DFT results

We ran PBEsol+DMFT on BaVCoP2 (I-4m2, #119) (at a pressure of 6 GPa) and found that its maximum long-time d-shell magnetic moment in the paramagnetic phase is 0.576 μB, its largest equal-time local magnetic moment of any d shell is 1.935 μB and its quasiparticle mass enhancement 1/Z is 1.534.
We ran PBEsol+DMFT on TiMoTaO6 (P-31c, #163) (+1.5% uniaxial strain parallel to [11-20]) and found that its maximum long-time d-shell magnetic moment in the paramagnetic phase is 2.763 μB and its largest equal-time local magnetic moment of any d shell is 2.939 μB.
When Pt4Ni3Ga (I4/mmm) is calculated with PBEsol+DMFT, the maximum long-time d-shell magnetic moment in the paramagnetic phase is 0.375 μB, the largest equal-time local magnetic moment of any d shell is 1.061 μB and the quasiparticle mass enhancement 1/Z is 1.754.
We ran PBEsol+DMFT on FeSnPb (Ima2) and found that its maximum long-time d-shell magnetic moment in the paramagnetic phase is 1.566 μB, its largest equal-time local magnetic moment of any d shell is 2.199 μB and its quasiparticle mass enhancement 1/Z is 4.159.
When Co2AlSi2 (P-3m1) is calculated with PBEsol+DMFT, the maximum long-time d-shell magnetic moment in the paramagnetic phase is 0.057 μB, the largest equal-time local magnetic moment of any d shell is 1.284 μB and the quasiparticle mass enhancement 1/Z is 1.182.
We ran PBEsol+DMFT on VPt3Se6Te2 (P3m1) and found that its maximum long-time d-shell magnetic moment in the paramagnetic phase is 2.117 μB and its largest equal-time local magnetic moment of any d shell is 2.518 μB.
When Ti4SnC2Se (P-6m2, #187) (at a pressure of 20 GPa) is calculated with PBEsol+DMFT, the maximum long-time d-shell magnetic moment in the paramagnetic phase is 0.076 μB, the largest equal-time local magnetic moment of any d shell is 1.575 μB and the quasiparticle mass enhancement 1/Z is 1.104.
We ran PBEsol+DMFT on MgCo2Pd9 (I4/mmm, #139) and found that its maximum long-time d-shell magnetic moment in the paramagnetic phase is 1.902 μB and its largest equal-time local magnetic moment of any d shell is 2.003 μB.
We ran PBEsol+DMFT on ordered VSe1.5Te0.5 (R3m, #160) and found that its maximum long-time d-shell magnetic moment in the paramagnetic phase is 0.746 μB, its largest equal-time local magnetic moment of any d shell is 1.962 μB and its quasiparticle mass enhancement 1/Z is 1.750.
We ran PBEsol+DMFT on MoSbF6 (R-3, #148) and found that its maximum long-time d-shell magnetic moment in the paramagnetic phase is 2.885 μB and its largest equal-time local magnetic moment of any d shell is 2.975 μB.
When NiSi (Pmmn) is calculated with PBEsol+DMFT, the maximum long-time d-shell magnetic moment in the paramagnetic phase is 0.015 μB, the largest equal-time local magnetic moment of any d shell is 0.968 μB and the quasiparticle mass enhancement 1/Z is 1.113.
We ran PBEsol+DMFT on Pt4NiCu5 (P4/mmm, #123) and found that its maximum long-time d-shell magnetic moment in the paramagnetic phase is 0.445 μB, its largest equal-time local magnetic moment of any d shell is 1.002 μB and its quasiparticle mass enhancement 1/Z is 1.210.
When Zr2MoGe6 (C222, #21) is calculated with PBEsol+DMFT, the maximum long-time d-shell magnetic moment in the paramagnetic phase is 0.085 μB, the largest equal-time local magnetic moment of any d shell is 1.768 μB and the quasiparticle mass enhancement 1/Z is 1.042.
We ran PBEsol+DMFT on KNiO6I (P312) (-1.2% uniaxial strain along [0001]) and found that its maximum long-time d-shell magnetic moment in the paramagnetic phase is 0.015 μB and its largest equal-time local magnetic moment of any d shell is 1.177 μB.
When VSeS (R-3m) (on the lattice of TaSeS) is calculated with PBEsol+DMFT, the maximum long-time d-shell magnetic moment in the paramagnetic phase is 0.739 μB, the largest equal-time local magnetic moment of any d shell is 1.922 μB and the quasiparticle mass enhancement 1/Z is 1.660.
When PbCu2O3 (Cmmm, #65) is calculated with PBEsol+DMFT, the maximum long-time d-shell magnetic moment in the paramagnetic phase is 0.784 μB and the largest equal-time local magnetic moment of any d shell is 0.920 μB.
We ran PBEsol+DMFT on VCd3 (Pm-3m, #221) (remark: not the ground state) and found that its maximum long-time d-shell magnetic moment in the paramagnetic phase is 3.864 μB and its largest equal-time local magnetic moment of any d shell is 4.008 μB.
We ran PBEsol+DMFT on Co2AgSb4 (R-3m, #166) and found that its maximum long-time d-shell magnetic moment in the paramagnetic phase is 0.121 μB, its largest equal-time local magnetic moment of any d shell is 1.349 μB and its quasiparticle mass enhancement 1/Z is 1.209.
We ran PBEsol+DMFT on Y7Ni2TeSe (Imm2, #44) and found that its maximum long-time d-shell magnetic moment in the paramagnetic phase is 0.037 μB, its largest equal-time local magnetic moment of any d shell is 1.035 μB and its quasiparticle mass enhancement 1/Z is 1.032.
We ran PBEsol+DMFT on LaVO3 (Imma) and found that its maximum long-time d-shell magnetic moment in the paramagnetic phase is 1.795 μB and its largest equal-time local magnetic moment of any d shell is 2.100 μB.
We ran PBEsol+DMFT on Ta8Co (I4/mmm, #139) ((001) plane strained biaxially by -3%) and found that its maximum long-time d-shell magnetic moment in the paramagnetic phase is 0.224 μB, its largest equal-time local magnetic moment of any d shell is 1.500 μB and its quasiparticle mass enhancement 1/Z is 1.056.
When CoNi7 (Fm-3m) (-1.5% biaxial strain in the (001) plane) is calculated with PBEsol+DMFT, the maximum long-time d-shell magnetic moment in the paramagnetic phase is 1.312 μB, the largest equal-time local magnetic moment of any d shell is 1.767 μB and the quasiparticle mass enhancement 1/Z is 2.405.
We ran PBEsol+DMFT on MnPd8 (I4/mmm, #139) ((110) plane strained biaxially by -1.5%) and found that its maximum long-time d-shell magnetic moment in the paramagnetic phase is 4.169 μB and its largest equal-time local magnetic moment of any d shell is 4.240 μB.
When Ti2Co4CuAg (P4/mmm, #123) (at a pressure of 10 GPa) is calculated with PBEsol+DMFT, the maximum long-time d-shell magnetic moment in the paramagnetic phase is 0.348 μB, the largest equal-time local magnetic moment of any d shell is 1.628 μB and the quasiparticle mass enhancement 1/Z is 1.588.
When Cu2WSe5 (C2/m, #12) is calculated with PBEsol+DMFT, the maximum long-time d-shell magnetic moment in the paramagnetic phase is 0.012 μB, the largest equal-time local magnetic moment of any d shell is 0.312 μB and the quasiparticle mass enhancement 1/Z is 1.001.
When Cs2MoBr5I (I4mm, #107) (in the Rb2MoBr5I lattice) is calculated with PBEsol+DMFT, the maximum long-time d-shell magnetic moment in the paramagnetic phase is 1.930 μB, the largest equal-time local magnetic moment of any d shell is 2.368 μB and the quasiparticle mass enhancement 1/Z is 3.305.
We ran PBEsol+DMFT on CoPt12Li3 (P4/mmm, #123) and found that its maximum long-time d-shell magnetic moment in the paramagnetic phase is 1.636 μB, its largest equal-time local magnetic moment of any d shell is 1.916 μB and its quasiparticle mass enhancement 1/Z is 1.891.
When MnNi6Zn (P-6m2) (-1.2% uniaxial strain along [1-100]) is calculated with PBEsol+DMFT, the maximum long-time d-shell magnetic moment in the paramagnetic phase is 3.443 μB and the largest equal-time local magnetic moment of any d shell is 3.623 μB.
We ran PBEsol+DMFT on 1T-TiTe2 and found that its maximum long-time d-shell magnetic moment in the paramagnetic phase is 0.114 μB, its largest equal-time local magnetic moment of any d shell is 1.546 μB and its quasiparticle mass enhancement 1/Z is 1.151.
We ran PBEsol+DMFT on half-Heusler TiPtGe (F-43m) and found that its maximum long-time d-shell magnetic moment in the paramagnetic phase is 0.000 μB and its largest equal-time local magnetic moment of any d shell is 1.574 μB.
We ran PBEsol+DMFT on In2NbBr6 (C2/m) and found that its maximum long-time d-shell magnetic moment in the paramagnetic phase is 0.936 μB and its largest equal-time local magnetic moment of any d shell is 1.700 μB.
When Co6IrPt (P4/mmm) is calculated with PBEsol+DMFT, the maximum long-time d-shell magnetic moment in the paramagnetic phase is 1.125 μB, the largest equal-time local magnetic moment of any d shell is 1.730 μB and the quasiparticle mass enhancement 1/Z is 2.310.